Task: estimate the HSE06 on r2SCAN geometries result for a Zn atom (bonded to 5 O; to 4 O without the defect; 3.99 Å from the defect) at an O vacancy with one H 2.9 Å away (charge -1; as H on metal; the missing O was bonded to 1 In and 3 Zn; the metals nearest to the vacant site are Zn at 1.5 Å, Zn at 1.6 Å, Zn at 1.9 Å, In at 2.7 Å and In at 2.9 Å) in a-InZnO (In:Zn = 1:2) (remark: such values missed their lab check; a learned potential made the glass; metals trap two of the electrons, and in HSE06 such forms are almost never as stable as charge +1).
Answer: C_Q(⁶⁷Zn) -21.9 MHz

Task: estimate the LAK on r2SCAN geometries result for a Zn atom (bonded to 4 O; 2.39 Å from the defect) at an O vacancy (charge +2; the missing O was bonded to 4 Zn; nearest metals Zn at 1.7 Å, Zn at 2.4 Å, Zn at 2.7 Å, Zn at 2.9 Å and In at 3.1 Å) in a-InZnO (In:Zn = 1:5) (remark: such values missed their lab check; a learned potential made the glass; includes a lasting rearrangement of the glass).
Answer: C_Q(⁶⁷Zn) 19.2 MHz

Task: estimate the DFT-r2SCAN result for a Zn atom (bonded to 4 O; 3.36 Å from the defect) at an O vacancy (charge 0; the missing O was bonded to 4 Zn; nearest metals Zn at 1.5 Å, Zn at 1.5 Å, Zn at 1.9 Å, Zn at 2.4 Å and Zn at 3.4 Å) in a-GaZnO (Ga:Zn = 1:5) (remark: such values missed their lab check; a learned potential made the glass).
Answer: C_Q(⁶⁷Zn) -15.8 MHz and electric-field-gradient (EFG) asymmetry η 0.73

Task: estimate the DFT-r2SCAN result for a Zn atom (bonded to 4 O; 3.68 Å from the defect) at an O vacancy (charge 0; the missing O was bonded to 2 Ga and 1 Zn; nearest metals Ga at 1.0 Å, Ga at 2.0 Å, Zn at 2.4 Å, Zn at 3.1 Å and Zn at 3.6 Å) in amorphous In-Ga-Zn oxide (In:Ga:Zn = 1:3:6) (remark: such values missed their lab check; a learned potential made the glass).
Answer: C_Q(⁶⁷Zn) -34.8 MHz and electric-field-gradient (EFG) asymmetry η 0.84

Q: What does r2SCAN with semicore states give for a Zn atom (bonded to 4 O at 1.89 to 2.06 Å) in amorphous mixed oxide of indium, gallium and zinc in the atomic proportions 2:1:2 (quenched, defect-free, sample ID 5) (remark: such values missed their lab check; a learned potential made the glass)?
A: The C_Q(⁶⁷Zn) is -25.8 MHz.

Q: What does DFT-r2SCAN give for a Zn atom (bonded to 4 O; 3.84 Å from the defect) (the lower in coupling of 2 such) at an O vacancy (charge 0; the missing O was bonded to 4 Zn; nearest metals Zn at 1.5 Å, Zn at 1.6 Å, Zn at 1.9 Å, Zn at 2.2 Å and Zn at 3.1 Å) in amorphous Ga-Zn oxide (Ga:Zn = 1:2) (remark: such values missed their lab check; a learned potential made the glass)?
A: The C_Q(⁶⁷Zn) is 24.1 MHz and the electric-field-gradient (EFG) asymmetry η is 0.77.

Q: What does LAK on r2SCAN geometries give for a Zn atom (bonded to 4 O at 1.90 to 2.03 Å) (the higher in coupling of 2 such) in a-InZnO (In:Zn = 1:3) (quenched, defect-free, sample ID 7) (remark: such values missed their lab check; a learned potential made the glass; the sign means little, as η is near 1)?
A: The C_Q(⁶⁷Zn) is 17.1 MHz.

Q: What does LAK on r2SCAN geometries give for a Zn atom (bonded to 6 O at 1.98 to 2.47 Å) in a-GaZnO (Ga:Zn = 2:1) (quenched, defect-free, sample ID 3) (remark: such values missed their lab check; a learned potential made the glass)?
A: The C_Q(⁶⁷Zn) is 19.9 MHz.

Q: What does LAK on r2SCAN geometries give for a Zn atom (bonded to 4 O; 2.31 Å from the defect) at interstitial H (charge +1; as a hydroxyl; nearest metals Zn at 2.3 Å, Zn at 2.3 Å, Ga at 2.4 Å, Zn at 2.5 Å and Ga at 3.0 Å) in a-GaZnO (Ga:Zn = 1:1) (remark: such values missed their lab check; a learned potential made the glass)?
A: The C_Q(⁶⁷Zn) is 23.6 MHz.

Q: What does LAK on r2SCAN geometries give for a Zn atom (bonded to 4 O; to 5 O without the defect; 2.55 Å from the defect) at an O vacancy with one H 4.2 Å away (charge -1; as H on metal; the missing O was bonded to 2 In and 1 Zn; the metals nearest to the vacant site are In at 1.6 Å, In at 1.8 Å, Zn at 2.2 Å, Zn at 2.6 Å and In at 3.4 Å) in amorphous InGaZnO4 of low density (5.24 g/cm³) (remark: such values missed their lab check; a learned potential made the glass; metals trap two of the electrons, and in HSE06 such forms are almost never as stable as charge +1)?
A: The C_Q(⁶⁷Zn) is -21.4 MHz.

Task: estimate the LAK on r2SCAN geometries result for a Zn atom (bonded to 5 O; 3.33 Å from the defect) at an O vacancy (charge +2; the missing O was bonded to 1 In, 1 Ga and 2 Zn; nearest metals Zn at 2.1 Å, Zn at 2.3 Å, In at 2.4 Å, Ga at 2.4 Å and Zn at 3.3 Å) in amorphous mixed oxide of indium, gallium and zinc in the atomic proportions 2:1:3 (remark: such values missed their lab check; a learned potential made the glass).
Answer: C_Q(⁶⁷Zn) -19.6 MHz

Task: estimate the HSE06 on r2SCAN geometries result for a Zn atom (with a share of the trapped electrons; neighbours O at 1.89, 2.02 and 2.09 Å; nearest metal In at 2.63 Å; 2.06 Å from the defect) at an O vacancy with one H 2.0 Å away (charge -1; as H on metal; the missing O was bonded to 1 In and 3 Zn; the metals nearest to the vacant site are In at 1.6 Å, Zn at 1.9 Å, Zn at 2.1 Å, Zn at 2.6 Å and Zn at 3.3 Å) in amorphous In-Zn oxide (In:Zn = 1:1) (remark: such values missed their lab check; a learned potential made the glass; it may ionize in a larger cell; metals trap two of the electrons, and in HSE06 such forms are almost never as stable as charge +1).
Answer: C_Q(⁶⁷Zn) -23.6 MHz and electric-field-gradient (EFG) asymmetry η 0.28